vacuum-separated HfO2 (110) slab containing 6 cation planes and constructed from the tetragonal structure (space group P42/nmc), hkl in the 3.6 × 3.6 × 5.2 Å cell setting, 2 HCl/26 Å² adsorbed on each face; LDA on r2SCAN+rVV10 geometries (remark: not checked against measurements; it may have no barrier to the lower form; only metastable); surface energy γ (mean of both faces, relative to the crystal and free HCl at 0 K) -0.25 J/m^2; E_form from bulk monoclinic P21/c and free molecular HCl at 0 K 46.1 meV per cation
a free-standing (110) film of 6 cation layers cut from tetragonal (P42/nmc) ZrO2, indexed on a 3.6 × 3.6 × 5.2 Å cell, at +1.5% biaxial strain, bare, held to its symmetry; HSE06 on r2SCAN+rVV10 geometries (remark: not checked against measurements; keeps its phase only while its symmetry is held); surface energy γ (mean of both faces, relative to the equally strained crystal) 1.89 J/m^2; energy relative to the unstrained bulk monoclinic (P21/c) phase 653.5 meV per cation; abs(E_vac(top face) − E_vac(bottom face)) 0.00 eV
freestanding Hf0.5Zr0.5O2 membrane with (100) faces and 6 cation layers, derived from the centrosymmetric Pbcn polymorph, hkl relative to a 4.9 Å × 5.7 Å × 5.2 Å cell, alternating Hf and Zr cation planes, each surface covered with 1 H2O per 30 Å² cell; PBEsol on r2SCAN+rVV10 geometries (remark: the same calculation in r2SCAN+rVV10 missed its lab check); surface energy γ (mean of both faces, relative to the crystal and free H2O at 0 K) 0.85 J/m^2; ΔE per adsorbed H2O with respect to the clean film (negative when adsorption is favored) -1.865 eV
orthorhombic rhodium silicide(110) surface (No. 62), outer planes as cut: Rh2/Si/Si/Rh2 at depths of 0.0/0.5/0.9/1.4 Å, axes: 5.6 × 3.1 × 6.4 Å; optB88-vdW//rev-vdW-DF2 (remark: not checked against measurements); surface energy γ (at mid-range chemical potentials) 2.16 J/m^2
cubic copper(335) surface (No. 225), miscut from (111), without reconstruction; LDA on rescaled PBEsol geometries (remark: not checked against measurements); surface energy γ 1.99 J/m^2; vs measured: Cu (Fm-3m): mean surface energy 1.65 J/m² (solid-vapour)
free-standing brookite TiO2(100) slab with 6 cation layers, indices for (a, b, c) = (9.2, 5.4, 5.1) Å, substitutional NH on O sites, 1 per 28 Å² on each side; r2SCAN on r2SCAN+rVV10 geometries (remark: not checked against measurements); surface energy γ (mean of both faces, relative to the crystal and free NH3 and H2O at 0 K) 1.84 J/m^2; E(products) − E(reactants) per O replaced by NH when the bare slab reacts with NH3 and liberates H2O 1.196 eV